Simulation summary

r2SCAN on r2SCAN+rVV10 geometries gives an N atom (bonded to H, N and C; donating an H bond to O) of intact adsorbed benzotriazole on hydroxylated monoclinic HfO$_2$($\bar{1}$11) surface (2.3 terminal OH/nm², 2.3 bridging OH/nm²) (coverage 0.76 × 10¹⁴ cm⁻²) a ground-state q$_{Bader}$(N) of -0.87 e, a Bader charge of N with the core hole (hole charge included) of -0.91 e and a change in adsorbate Bader electron population from the ground state to the core-hole state (overestimates electron transfer) of 0.15.

r²SCAN predicts that a vacant N site adjacent to B incorporated on the Si sublattice in β-trisilicon tetranitride (space group P6$_3$/m) (q = +2, N site (3 × Si, 1.73 Å)) has an average Bader charge of 2 N atoms 3.3 Å from the defect center of -2.30 e, an average Bader charge of 2 Si atoms 3.4 Å from the defect center of 3.08 e, an average Bader charge of 2 N atoms 3.8 Å from the defect center of -2.30 e and a net atomic charge from Bader analysis for one N atom 3.9 Å from the center of the defect of -2.29 e.

r2SCAN on r2SCAN+rVV10 geometries gives an N atom (bonded to 2 C and Si, and to Al of the surface; one of 2 alike) of intact adsorbed SiH(NMe2)3 on clean (0001)-oriented α-Al$_2$O$_3$ surface (coverage 0.73 × 10¹⁴ cm⁻²) a ground-state q$_{Bader}$(N) of -1.56 e, a Bader charge of N with the core hole (hole charge included) of -1.36 e, a change in adsorbate Bader electron population from the ground state to the core-hole state (overestimates electron transfer) of 0.13 and a peak-to-peak variation of the initial-state nitrogen 1s shift among like atoms of 0.12 eV.

r2SCAN on r2SCAN+rVV10 geometries predicts that a surface N atom (bonded to 2 H, N and Al; donating 2 H bonds to N; level with the adsorbate-free surface's top heavy atom) beside reacted F2 (split into HF (with H from the slab, with no bond to the surface) and F (on Al)) on AlN(0001) with 0.75 ML NH$_2$ and 0.25 ML NH$_3$ together capping every top Al atom (coverage 1.00 × 10¹⁴ cm⁻²) (remark: the slab has an unscreened polarization field; other products may be lower) has a ground-state q$_{Bader}$(N) of -1.13 e and a Bader charge of N with the core hole (hole charge included) of -1.09 e.

r²SCAN gives O incorporated on the N sublattice adjacent to As incorporated on the N sublattice in hexagonal gallium mononitride (charge state +1) a net atomic charge from Bader analysis for one N atom 3.9 Å from the center of the defect of -1.62 e, an average Bader charge of 2 N atoms 4.1 Å from the defect center of -1.61 e and an average Bader charge of 2 N atoms 4.5 Å from the defect center of -1.61 e.

r2SCAN on r2SCAN+rVV10 geometries gives an N atom (in C16H41HfN4; bonded to 2 C and Hf; N-C 1.46 Å, N-Hf 2.01 Å) of reacted Hf(NEt2)4 (turned into C16H41HfN4 (with H from the slab, on O)) on SiO$_2$ (amorphous, 4.1 surface OH per nm²) (coverage 0.34 × 10¹⁴ cm⁻²) (remark: one small patch, and a learned potential made the glass; the surface is metastable, as it has a lower form; other products may be lower) a ground-state q$_{Bader}$(N) of -1.30 e, a Bader charge of N with the core hole (hole charge included) of -1.20 e and a change in adsorbate Bader electron population from the ground state to the core-hole state (overestimates electron transfer) of 0.07.

r²SCAN predicts that C on N's site in Si2N2O (space group Cmc21) (charge +1, atom: N with 3 Si at 1.72 to 1.76 Å, 2.8 Å from the defect) has a N Bader charge q (ground state) of -2.22 e and a change in N Bader charge relative to the perfect crystal of 0.09 e.

r2SCAN on r2SCAN+rVV10 geometries predicts that an N atom (bonded to 2 C and Hf) of intact adsorbed Hf(NEtMe)4 on bare Ru(0001) (coverage 0.63 per nm²) (remark: the hole is probably overscreened in this small cell; a charge-transfer final state, so the main line may lie higher) has a Bader charge of N with the core hole (hole charge included) of -1.20 e and a change in adsorbate Bader electron population from the ground state to the core-hole state (overestimates electron transfer) of 0.66.